r2SCAN meta-GGA run on underdense amorphous InGaZnO4 of density 5.24 g/cm³, O atom (bonded to 2 In and 1 Ga; 3.77 Å from the defect) at an O vacancy holding two H (charge +2; as one H on metal and a hydroxyl; the missing O was bonded to 2 Ga and 1 Zn; nearest metals Ga at 1.7 Å, Ga at 1.9 Å, In at 4.0 Å, Ga at 4.0 Å and Zn at 4.2 Å) (remark: such values missed their lab check; a learned potential made the glass) finished: ¹⁷O quadrupole coupling constant (C_Q) = 4.77 MHz, ηQ = 0.23
r2SCAN meta-GGA run on a-InGaZnO (In:Ga:Zn = 1:1:2), O atom (bonded to 1 In, 1 Ga and 2 Zn at 1.85 to 2.27 Å), undefected host, quenched structure no. 2 (remark: such values missed their lab check; a learned potential made the glass) finished: ¹⁷O quadrupole coupling constant (C_Q) = 3.07 MHz, ηQ = 0.65